According to r2SCAN meta-GGA, wurtzite-phase Al0.67Sc0.33N in which phosphorus occupies 4.17% of the anion positions (fully relaxed, single Al32Sc16P2N46 SQS) (remark: the same calculation in HSE06 missed its lab check) has a calculated bandgap energy (counting any defect levels) of 2.7 eV.